Simulation summary

- H_i defect in amorphous Ga-Zn oxide, cation ratio Ga:Zn = 1:5, H attached to Zn (1.61 Å) and a second Zn (1.71 Å), 2.49 Å from the closest O, charge state q = -1: r2SCAN (remark: a learned potential made the glass; this method's wavenumbers just missed their lab check) maximum harmonic vibrational wavenumber of H 1819 cm⁻¹, q_Bader(H) -0.44 e
- H interstitial in amorphous InGaZnO4, H attached to Zn (1.59 Å) and a second Zn (1.74 Å), 2.42 Å from the closest O, charge state q = -1: r2SCAN (remark: a learned potential made the glass; this method's wavenumbers just missed their lab check) maximum harmonic vibrational wavenumber of H 1777 cm⁻¹, q_Bader(H) -0.44 e
- H at an interstitial site in amorphous In-Ga-Zn oxide (In:Ga:Zn = 3:1:1 at. ratio), charge: -1, H–Ga bond: 1.67 Å, H–In bond: 1.79 Å, nearest O to H: 2.35 Å: r2SCAN (remark: a learned potential made the glass; this method's wavenumbers just missed their lab check) maximum harmonic vibrational wavenumber of H 2007 cm⁻¹, q_Bader(H) -0.46 e
- H_i defect in amorphous In-Zn oxide, cation ratio In:Zn = 2:1, charge: -1, H–In bond: 1.81 Å, H–Zn bond: 2.19 Å, nearest O to H: 2.47 Å: r2SCAN (remark: a learned potential made the glass; this method's wavenumbers just missed their lab check) maximum harmonic vibrational wavenumber of H 1539 cm⁻¹, q_Bader(H) -0.45 e
- single H substituting for one O in amorphous In–Ga oxide of composition In:Ga = 1:5, q = +1, d(H–Ga) = 1.55 Å, d_min(H···O) = 2.79 Å: r2SCAN (remark: a learned potential made the glass; this method's wavenumbers just missed their lab check) maximum harmonic vibrational wavenumber of H 1968 cm⁻¹, q_Bader(H) -0.38 e
- an O vacancy holding one H in amorphous In-Ga oxide (In:Ga = 3:1), charge +1, with H bonded to Ga at 1.76 Å, In at 1.86 Å, and 2.58 Å from the nearest O: r2SCAN (remark: a learned potential made the glass; this method's wavenumbers just missed their lab check) maximum harmonic vibrational wavenumber of H 1372 cm⁻¹, q_Bader(H) -0.43 e
- substitutional hydrogen on an oxygen site, H_O, in amorphous indium gallium zinc oxide (In:Ga:Zn = 1:1:2), net charge +1, bond lengths: H-Zn 1.67 Å, H-In 2.04/2.40 Å, closest H-O contact: 2.69 Å: r2SCAN (remark: a learned potential made the glass; this method's wavenumbers just missed their lab check) maximum harmonic vibrational wavenumber of H 1439 cm⁻¹, q_Bader(H) -0.47 e
- H at an interstitial site in amorphous In-Ga-Zn oxide (In:Ga:Zn = 2:1:2 at. ratio), charge: -1, H–Ga bond: 1.69 Å, H–In bond: 1.94 Å, nearest O to H: 2.27 Å: r2SCAN (remark: a learned potential made the glass; this method's wavenumbers just missed their lab check) maximum harmonic vibrational wavenumber of H 1537 cm⁻¹, q_Bader(H) -0.48 e
- H_i defect in amorphous In-Zn oxide, cation ratio In:Zn = 5:1, H attached to In (1.77 Å) and a second In (1.89 Å), 2.64 Å from the closest O, charge state q = -1: r2SCAN (remark: a learned potential made the glass; this method's wavenumbers just missed their lab check) maximum harmonic vibrational wavenumber of H 1808 cm⁻¹, q_Bader(H) -0.41 e
- an O vacancy holding one H in amorphous In-Ga-Zn oxide (In:Ga:Zn = 2:3:1), charge -1, with H bonded to Ga at 1.51 Å, and 2.34 Å from the nearest O: r2SCAN (remark: a learned potential made the glass; this method's wavenumbers just missed their lab check) maximum harmonic vibrational wavenumber of H 2185 cm⁻¹, q_Bader(H) -0.34 e
- single H substituting for one O in amorphous In–Zn oxide of composition In:Zn = 1:3, charge: -1, H–Zn bond: 1.66 Å, H–In bond: 2.01 Å, nearest O to H: 2.53 Å: r2SCAN (remark: a learned potential made the glass; this method's wavenumbers just missed their lab check) maximum harmonic vibrational wavenumber of H 1503 cm⁻¹, q_Bader(H) -0.48 e
- H_i defect in amorphous Ga-Zn oxide, cation ratio Ga:Zn = 1:1, H attached to Zn (1.60 Å) and a second Zn (1.82 Å), 2.43 Å from the closest O, charge state q = -1: r2SCAN (remark: a learned potential made the glass; this method's wavenumbers just missed their lab check) maximum harmonic vibrational wavenumber of H 1687 cm⁻¹, q_Bader(H) -0.41 e
- H at an interstitial site in amorphous In-Ga-Zn oxide (In:Ga:Zn = 3:2:1 at. ratio), charge: -1, H–In bond: 1.76 Å, H–Zn bond: 2.08 Å, nearest O to H: 2.53 Å: r2SCAN (remark: a learned potential made the glass; this method's wavenumbers just missed their lab check) maximum harmonic vibrational wavenumber of H 1630 cm⁻¹, q_Bader(H) -0.39 e
- an O vacancy holding one H in amorphous In-Ga oxide (In:Ga = 1:2), charge +1, with H bonded to Ga at 1.66 Å, In at 1.97 Å, and 2.61 Å from the nearest O: r2SCAN (remark: a learned potential made the glass; this method's wavenumbers just missed their lab check) maximum harmonic vibrational wavenumber of H 1627 cm⁻¹, q_Bader(H) -0.47 e
- an O vacancy holding one H in amorphous In-Ga-Zn oxide (In:Ga:Zn = 1:2:1), charge -1, with H bonded to Zn at 1.60 Å, Zn at 1.73 Å, and 2.74 Å from the nearest O: r2SCAN (remark: a learned potential made the glass; this method's wavenumbers just missed their lab check) maximum harmonic vibrational wavenumber of H 1630 cm⁻¹, q_Bader(H) -0.42 e
- an O vacancy holding one H in amorphous In-Ga oxide (In:Ga = 1:1), charge -1, with H bonded to Ga at 1.60 Å, In at 2.02 Å, and 2.36 Å from the nearest O: r2SCAN (remark: a learned potential made the glass; this method's wavenumbers just missed their lab check) maximum harmonic vibrational wavenumber of H 1863 cm⁻¹, q_Bader(H) -0.47 e
- single H substituting for one O in amorphous In–Ga oxide of composition In:Ga = 2:1, charge state +1, H–In bond lengths 1.99, 2.11 and 2.31 Å, nearest H–O distance 2.57 Å: r2SCAN (remark: a learned potential made the glass; this method's wavenumbers just missed their lab check) maximum harmonic vibrational wavenumber of H 1050 cm⁻¹, q_Bader(H) -0.48 e
- H at an interstitial site in amorphous In-Ga-Zn oxide (In:Ga:Zn = 5:1:6 at. ratio), charge: -1, H–In bond: 1.86 Å, H–Zn bond: 1.87 Å, nearest O to H: 2.33 Å: r2SCAN (remark: a learned potential made the glass; this method's wavenumbers just missed their lab check) maximum harmonic vibrational wavenumber of H 1406 cm⁻¹, q_Bader(H) -0.45 e